## anatase (TiO2), hydrogen interstitial adjacent to the hydrogen interstitial (H_i–H_i), charge +2, atom: Ti with 6 O at 1.90 to 2.20 Å, 2.6 Å from the defect
PBEsol ΔSCF on r2SCAN geometries results
remark: such values missed their lab check, which had only other elements
ΔEB(Ti 2p) relative to the perfect crystal: 0.19 eV

## beta-Si3N4 (P63/m), substitutional carbon on the nitrogen site adjacent to substitutional carbon on the nitrogen site (C_N–C_N), charge -1, spin 1/2, on the N site with 3 Si at a mean 1.73 Å and the N site with 3 Si at a mean 1.73 Å, about C3h symmetry, nucleus: N with 3 Si at 1.73 to 1.76 Å, 2.94 Å from the atom with the most spin, mean of 6 alike
r2SCAN on HSE06 geometries results
remark: this charge is never the stable one; in a test radical the isotropic part was over 25% off the all-electron value
isotropic ¹⁴N hfcc: 1.95 MHz
nitrogen-14 anisotropic hyperfine parameter (A∥ − a)/2: 0.44 MHz